DFT results

With PET-OMAD-S (machine-learned potential), we obtain for La₂PdPt [Amm2, #38] (remark: doubtful: it relaxed to a cell whose proportions differ from the given one's by over 8%) a lowest optical phonon at the zone centre (negative if imaginary) of 48.70 cm⁻¹.

With LDA, we obtain for InNiSb [F4̄3m, #216] a lowest optical phonon at the zone centre (negative if imaginary) of 140.9 cm⁻¹.

With EAM (force field), we obtain for MoPt2Cu [Pmmm] a lowest optical phonon at the zone centre (negative if imaginary) of 71.39 cm⁻¹.

Calculations on CsCuC₂ [P4₂/mmc, #131] (under uniaxial strain of +0.75% in the [110] direction) with PBEsol yield a lowest optical phonon at the zone centre (negative if imaginary) of 28.18 cm⁻¹, a mean electronic relative permittivity of 3.784 and a long-wavelength refractive index (mean over directions) of 1.945.